Simulation summary

transition-state theory on r2SCAN+rVV10 gives the reaction Si-O + CH3OH → Si-OCH3 + H-O of one molecule with one Si-O bond in non-crystalline SiO₂ (attack on Si bonded to 4 O, cleaving one typical 1.62 Å bond to O that bridges 2 Si at 142°) (remark: not checked against measurements; a learned potential made the glass; may be several orders of magnitude too high; no tunnelling or back reaction) a common logarithm of the rate constant in s⁻¹ at T = 25 °C, given a molecule neighboring the bond of -17.7 and a base-10 logarithm of the per-bond reaction rate in s⁻¹ under equilibrium with the gas phase (p = 1 bar, T = 25 °C) of -17.8.
rev-vdW-DF2//r2SCAN+rVV10 predicts that the reaction [C8H17S]* + Ru(tmm)(CO)3 → [C8H17S]Ru(tmm)(CO)2* + CO (Ru(tmm)(CO)3 = tricarbonyl(trimethylenemethane)ruthenium) at a full inhibitor layer of 1-octanethiol (bound by OctSH → C8H17S* + ½ H2; 6.1 per nm²) on bare Cu(111) slab (1.48 nm² periodic slab model) (remark: not checked against measurements; from a constrained structure, not a true saddle) has an energy of the transition state with respect to the separated reactants of 9.25 eV and an E_a from the adsorbed state of 9.53 eV.
transition-state theory on r2SCAN-D4//ωB97M-V predicts that the gas-phase reaction Zr(nPr)4 → ZrH(nPr)3 + propene (remark: not checked against measurements; the saddle lies below the separated products) has a log10 of the HPL rate constant k∞ in s⁻¹ at 200 °C of 1.6, a log10 of the HPL rate constant k∞ in s⁻¹ at 300 °C of 3.5 and a log10 of the HPL rate constant k∞ in s⁻¹ at 400 °C of 4.8.
rev-vdW-DF2 gives a bilayer of α-In2Se3-type In2S3 (fourfold side down) on α-In2Se3-type In2S3 (fourfold side up) midway between AcBbA BcCaB and AcBbA CaAbC stacking (stacking sequence read from the bottom up, capital letters denote anions) (remark: not checked against measurements; a layer's own planes slip at some shifts, so it may keep its form only by symmetry; sensitive to the choice of valence shells) a ΔE relative to AcBbA BcCaB stacking of 20.11 meV per unit cell and an interlayer distance between facing atomic planes of 3.119 angstrom.
r2SCAN+rVV10 gives the reaction MoCl4* → MoCl3* + Cl* (further dissociation; following MoCl5 → MoCl4* + Cl*; the grafted Mo is bonded to seven Co of the surface) on uncovered Co(0001) surface (0.84 nm² simulation cell) a transition-state Bader charge of the reacting Co atom of 0.16 e, a transition-state Bader charge of the reacting Mo atom of 1.25 e and a transition-state Bader charge of the reacting Cl atom of -0.56 e.
PBEsol on HSE06 geometries gives a Si–vacancy defect pair (Si_Ga–V_In) in GaInO₄Zn (space group P2/m, monoclinic) (Ga and Zn ordered in rows, charge -1, spin 1/2, on the In site with 6 O at a mean 2.19 Å, about C1 symmetry, nucleus: In with 6 O at 2.14 to 2.24 Å, 5.06 Å from the atom with the most spin) a C_Q(¹¹⁵In) of 154 MHz and a local spin population from Voronoi analysis of 0.000 electrons.
r²SCAN predicts that Mn substituting for Al at the Σ3 (112)[1-10] symmetric tilt grain boundary in CsCl-type RuAl (substituting on the most open Al site, one solute atom per 0.87 nm²) (remark: not checked against measurements; the host has moments that may be an artifact) has an impurity segregation energy with respect to a substitutional lattice site in bulk RuAl (negative if bound) of -0.11 eV.
transition-state theory on rev-vdW-DF2//r2SCAN+rVV10 gives the reaction HfCp(NMe2)3 → Hf(C5H5)(NMe2)2* + NMe2* (HfCp(NMe2)3 = (cyclopentadienyl)tris(dimethylamido)hafnium) at a full inhibitor layer of butylphosphonic acid (bound by BuPO3H2 → PC4H10O3* + ½ H2; 5.7 per nm²), less one molecule per cell, on bare Ru(0001) slab (1.57 nm² periodic slab, gas held at 10 Pa) (remark: not checked against measurements; a surface atom is drawn up, over an unknown barrier; from a constrained structure, not a true saddle; its electronic state is in doubt; the final products' energy is unknown; the reference layer relaxed to a lower form; with estimated vibrations) a log10 of the net rate per site in s⁻¹ at 150 °C, ignoring competing reactions of -94.7, a log10 of the net rate per site in s⁻¹ at 250 °C, ignoring competing reactions of -77.9 and a log10 of the net rate per site in s⁻¹ at 350 °C, ignoring competing reactions of -66.5.
r2SCAN with semicore states gives an O atom (bonded to 1 Ga and 3 Zn at 1.86 to 2.08 Å) in amorphous mixed oxide of indium, gallium and zinc in the atomic proportions 2:1:3 (defect-free, melt-quenched sample 1) (remark: such values missed their lab check; a learned potential made the glass) a ¹⁷O quadrupole coupling constant (C_Q) of 2.52 MHz.
RPBE//rev-vdW-DF2 predicts that SiIN(C(CH₃)(NCH₃))(CH₃)* → Me-amd* + SiI* on the Co/Si-terminated CoSi(100) surface (Me-amd: N,N'-dimethylacetamidinate) (remark: not checked against measurements; an adsorbate has partly split; close to its periodic image, so may depend on the cell's size) has a reaction energy at infinite separation of the adsorbed species of -0.53 eV.
harmonic transition-state theory on optB88-vdW//rev-vdW-DF2 gives the loss of SiI₂ from cyclo[CH(SiI₂)CHCHCHCH](a) to give Cp(a) + SiI₂(a) on δ-phase Ni₂Si (Ni-terminated (100) surface, cell edges b < a < c) (remark: the same calculation in rev-vdW-DF2 missed its lab check on barriers) a log10 of the rate constant of the forward reaction in s⁻¹ at 200 °C of 2.1, a log10 of the rate constant of the forward reaction in s⁻¹ at 300 °C of 4.3 and a log10 of the rate constant of the forward reaction in s⁻¹ at 400 °C of 5.8.
HSE06 on r2SCAN geometries gives N₄Si₃ (space group P6₃/m, hexagonal) (β-Si₃N₄ structure, uniaxial strain perpendicular to (101̄0), in-plane lattice parameters fixed) (remark: not checked against measurements) an ideal strength under uniaxial strain (estimated at the r2SCAN peak strain) of 58.7 GPa.
rev-vdW-DF2//r2SCAN+rVV10 predicts that the reaction MoF6 → MoF5* + F* at a full inhibitor layer of acetic acid (bound by AcOH → C2H3O2* + ½ H2; 7.4 per nm²) on bare W(110) slab (1.48 nm² periodic slab model) (remark: not checked against measurements; the inhibitors move aside, over an unknown barrier) has a reaction energy from the separated reactants to the adsorbed products of -0.04 eV.
HSE gives Ru substituting for Ga (Ru_Ga) in GaN (total magnetization (μB): 1 for q = +2, 0 for q = +1) a configuration coordinate displacement ΔQ for the +2/+1 transition of 1.05 amu^½ Å and a largest single-atom relaxation between charge states +2 and +1 of 0.06 angstrom.
ωB97M-V/C-PCM//B3LYP-D4 gives the aqueous cleavage of the Ge-Si bond of Ge(OSiH3)(SiH3)2-SiH3 (a cluster model of SiGe under its native oxide) by F⁻ (3 further explicit waters, etchant at 1 mol/L, associative path) (remark: this method missed its lab check) a ΔG_RC relative to isolated reactants (T = 25 °C) of 18.7 kJ/mol, a ΔG(INT1, adduct) at 25 °C relative to separated reactants of 23.8 kJ/mol, a relative Gibbs energy ΔG of INT2 (bond cleaved, incoming group bound to the central atom, 25 °C, separated reactants as zero) of 131.4 kJ/mol, a free energy of the H-transfer transition state TS3 relative to the isolated reactants at 25 °C of 137.0 kJ/mol and a free energy of the product complex with respect to the isolated reactants at 25 °C of 8.4 kJ/mol.
transition-state theory on ωB97M-V//r2SCAN+rVV10 gives the ligand transfer F* + Zn(C2H5)2 → C2H5* + ZnF(C2H5), which hands C2H5 to a top Hf atom (originally bonded to 5 F and 1 O) on a-HfO₂ with an areal fluorine density of 6.7×10¹⁴ cm⁻² (in-plane supercell area: 1.19 nm2) (remark: r2SCAN+rVV10 missed its lab check on barriers; a higher saddle may lie on the way; one patch of a glass that a learned potential made; the barrier may be largely the molecule's release from another site; the products lie above the transition state; the surface is metastable, as it has a lower form) a log10 of the surface reaction rate constant in s⁻¹ at 150 °C, from the adsorbed state of -1.2, a log10 of the surface reaction rate constant in s⁻¹ at 250 °C, from the adsorbed state of 1.3 and a log10 of the surface reaction rate constant in s⁻¹ at 350 °C, from the adsorbed state of 3.0.